At the SG4 level, a (1 0 0)-oriented surface of LaRu2GeP (#107) (t_film = 6.2 Å) shows a computed band gap of 0.00 eV. At the DFT-PBEsol level, Li4Ga4S4Te3Se (P1) shows a computed band gap of 2.03 eV. At the HISS level, a (10-10)-oriented surface of Hf6GaP2 (#189) (t_film = 18.5 Å) shows a computed band gap of 0.00 eV. At the DFT (LDA) level, a (1 1 0)-oriented surface of MgNi2Al (#225) (t_film = 6.2 Å) shows a computed band gap of 0.00 eV. According to DFT-HSE06, a (1 0 0)-oriented surface of ThAu2Si2 (#139) (t_film = 6.5 Å) has a computed band gap of 0.00 eV. According to rVV10, a sheet of Hf3ZrSe6Te2 (Cm) (1 layer) (remark: doubtful: the gap is so narrow that the bands may be crossed or inverted) has a computed band gap of 0.07 eV. At the HSEsol level, a (1 0 0)-oriented surface of ordered InP0.2As0.6Sb0.2 (#44) (t_film = 8.7 Å) shows a computed band gap of 1.21 eV. At the DFT (LDA) level, a (1 0 0)-oriented surface of BaMgAg (#139) (t_film = 9.4 Å) shows a computed band gap of 0.00 eV. At the DFT (LDA) level, a (1 0 1)-oriented surface of Mg5Y (#123) (t_film = 13.3 Å) shows a computed band gap of 0.00 eV. According to HSE12s, MnFe3Ni (#160) has a computed band gap of 0.00 eV. At the DFT-HSE06 level, Mg2LaZn2Sn2 (#166) shows a computed band gap of 0.00 eV. According to DFT-PBEsol, a film with its surfaces parallel to the (10-10) planes of Sr5Mg (~12 Å slab cut parallel to {11-20} of the hexagonal parent structure, with Ca occupying the outermost Sr sites) has a computed band gap of 0.00 eV. At the DFT-r2SCAN level, Fe6GaGe (#123) shows a computed band gap of 0.00 eV. At the GW (G₀W₀@r2SCAN) level, In3Ga3P2Sb2As2 (#5) shows a computed band gap of 0.73 eV. According to DFT-HSE06, the (11-20) surface of Sc4Ru2ZnGa (R-3m) (9.1 Å film) has a computed band gap of 0.00 eV. According to rVV10, a 2D form of MoReS3Te (#31) (number of layers: 2) has a computed band gap of 0.00 eV. According to DFT-HSE06, a film with its surfaces parallel to the (001) planes of PtCu4 (t ≈ 7 Å, outermost Cu atoms replaced with Fe) has a computed band gap of 0.00 eV. At the DFT-HSE06 level, PbCd3Se3S (Cm) shows a computed band gap of 1.78 eV. At the HSEsol+SOC level, the (010) surface of Zr3Pt3ZnAl2 (Amm2) (18.3 Å film) shows a computed band gap of 0.00 eV. At the DFT-PBEsol level, a (10-10)-oriented surface of TiPo (#194) (t_film = 6.4 Å) shows a computed band gap of 0.00 eV. According to DFT-HSE06, a (1 0 0)-oriented surface of LaMn2GeSi (#107) (t_film = 8.0 Å) has a computed band gap of 0.00 eV. At the r2SCAN+SOC level, the (110) surface of Ba3Ca (P4/mmm) (10.1 Å film) shows a computed band gap of 0.00 eV. At the r2SCAN+SOC level, CaLa5 (#123) shows a computed band gap of 0.00 eV. At the DFT-r2SCAN level, the (100) surface of PtPd8Zn2 (C2/m) (6.7 Å film) shows a computed band gap of 0.00 eV. At the DFT-r2SCAN level, a (1 1 0)-oriented surface of MnRuCoGa (#216) (t_film = 4.1 Å) shows a computed band gap of 0.00 eV. According to HISS, a (11-20)-oriented surface of ordered Mg0.4Cd0.6S (#166) (t_film = 3.8 Å) has a computed band gap of 2.77 eV. According to DFT-r2SCAN, a (1 1 0)-oriented surface of Ag2CdGeSe2Te2 (#42) (t_film = 9.2 Å) has a computed band gap of 1.25 eV. At the DFT-HSE06 level, a sheet of HPbOI (C2/m) (2 layers) shows a computed band gap of 2.94 eV. According to DFT-HSE06, a (1 0 0)-oriented surface of ordered Cd0.5Zn0.5S (#115) (t_film = 9.8 Å) has a computed band gap of 2.83 eV. According to MS-PBEl, CaEuPBr (#10) has a computed band gap of 0.00 eV. At the HISS level, Ga3NPSb (#8) shows a computed band gap of 0.00 eV. According to DFT-HSE06, Ir3S2Te4 (#12) has a computed band gap of 0.00 eV.